A (010)-oriented surface of Pd2ZrSi2 [No. 36] (16.8 Å film) was studied in DFT (r2SCAN), where its mean distance to the nearest neighbour equals 2.448 Å, its distance between the film's outermost nuclei equals 15.71 Å and its shortest distance between two atoms equals 2.313 Å.
NbLi2O3 [No. 12] was studied in DFT (PBEsol), where its volume equals 9.4 Å³/atom.
Within r²SCAN0, Zn3BeTe4 [No. 215] is found to have a calculated widest gap near the Fermi level of 3.678 eV and a calculated gap between filled and empty levels of 3.678 eV.
Within DFT (PBEsol), Sb substituting for As (Sb(As)) (site 3 of 3) in AuCu3La2As4 [No. 21] (1 in 12) is found to have a substitution energy of 0.18 eV.
A (100)-oriented surface of HgLi2SiSe4 [No. 121] (8.6 Å film) was studied in HSE12, where its electron affinity equals 3.97 eV.
Within r²SCAN+D3(BJ), Y2Ba2Ge2O [No. 139] (remark: doubtful: it includes the strain energy of another functional's geometry) is found to have a formation energy of -1.60 eV/atom.
Sc4SbTe2S2 [No. 12] was studied in DFT (r2SCAN), where its density equals 4.694 g/cm³, its mean distance to the nearest neighbour equals 2.726 Å, its lattice constant a equals 13.18 Å, its lattice constant b equals 3.878 Å, its lattice constant c equals 9.710 Å and its β of the conventional cell equals 117.7 °.
Within PET-OMat-S (machine-learned potential), Zn2PdAg3Ca4 [No. 5] is found to have a volume of 23.7 Å³/atom.
A (010)-oriented surface of Mo3NbTi2 [No. 38] (6.5 Å film) was studied in DFT (PBEsol), where its density of states within about 0.2 eV of the Fermi level equals 1.356 states/eV per atom.
A (110)-oriented surface of Sc3CP [No. 63] (13.3 Å film) was studied in AM05 (remark: doubtful: it includes the strain energy of another functional's geometry), where its surface energy equals 1.92 J/m2.
A neutral O vacancy (site 2 of 4) in Zn2GeSi2O8 [P-1] (26-atom cell, from the pure elements) was studied in WC (remark: doubtful: it includes the strain energy of another functional's geometry), where its formation energy equals 4.48 eV.
Within optB88-vdW, Hf substituting for Zr (Hf(Zr)) in NiIr2Zr [No. 123] (12.5% Hf) is found to have a density of states within about 0.4 eV of the Fermi level of 0.797 states/eV per atom.
Within TASK, Mn substituting for Pb (site 2 of 2) in Pb3O4 [Pbam] (1 in 12) (remark: doubtful: the moment doesn't fit the electron count, so bands are partly filled on this k-mesh) is found to have a net spin moment of the cell of 3.547 μB and a largest spin moment on one atom of 3.747 μB.
Within hybrid DFT (HSE06), a (010)-oriented surface of Pd3Ti2 [No. 63] (9.4 Å film) is found to have a density of states within about 0.4 eV of the Fermi level of 0.614 states/eV per atom.
InPtCuCe2 [No. 26] was studied in PET-OMat-S (machine-learned potential), where its bulk modulus equals 75 GPa.
Cr substituting for Mn (Cr(Mn)) in Mn2SCl2 [No. 12] (1 in 12) was studied in DFT (r2SCAN), where its net spin moment of the cell equals 1 μB and its largest spin moment on one atom equals 4.472 μB.